First-principles data

Formula, System, Theory, Remark, "E_removal (neutral Hf to infinite separation, unrelaxed) [eV]"
"monoclinic HfO2(-111), bare before 0.8 nm⁻² of HF was added", "recoil ejection of Hf from the surface, kick along the outward normal to Hf, 6 Hf-O and 1 Hf-F bonds to the surface, 1.71 Å below the highest atom, 1.31 nm² cell at 0 K", HSE06 on r2SCAN geometries, not checked against measurements, 26.31